{"compound": "HfAu5Zn4", "space_group": "P4/mmm", "system": "(110) surface, 4.4 Å film", "method": "HSE06", "calculated VBM–CBM gap [eV]": 0.00}
{"compound": "tetragonal PtZr4Si", "space_group": "P4/mcc, No. 124", "system": "(101) slab, 4.2 Å film", "method": "HSE06", "average DOS within approximately ±0.2 eV of the Fermi level [states/eV per atom]": 0.902}
{"compound": "tetragonal Pd5YCaGe2", "space_group": "P4/mmm, No. 123", "system": "substitutional arsenic on the germanium site, 1 in 8", "method": "OFR2", "remark": "doubtful: it includes the strain energy of another functional's geometry", "energy of substitution [eV]": -0.23}
{"compound": "tetragonal Al8Cu3Ni3Ir2", "space_group": "P4mm, No. 99", "system": "neutral missing iridium atom (8-fold site), 32-atom cell, from the pure elements", "method": "PBEsol", "formation enthalpy [eV]": 1.82}
{"compound": "Ba2TiSnO6", "space_group": "Fm-3m", "method": "PBEsol", "lattice parameter along the a axis [angstrom]": 8.094}
{"compound": "monoclinic Sc4CNSe2", "space_group": "P2/m, No. 10", "system": "neutral nitrogen-on-carbon antisite, 32-atom cell", "method": "r2SCAN", "average DOS within approximately ±0.4 eV of the Fermi level [states/eV per atom]": 0.313}
{"compound": "CaGeO3 perovskite", "space_group": "Pnma, No. 62", "system": "substitutional tin on the germanium site, 1 in 8", "method": "PET-MAD-S 1.6 (machine-learned potential)", "energy of substitution [eV]": 0.24}
{"compound": "monoclinic GaSc5N6", "space_group": "C2/m, No. 12", "system": "substitutional zirconium on the scandium site (site 2 of 3), 1 in 15", "method": "LDA", "calculated widest band gap in the vicinity of the Fermi level [eV]": 0.321, "calculated HOMO-LUMO gap [eV]": 0.000}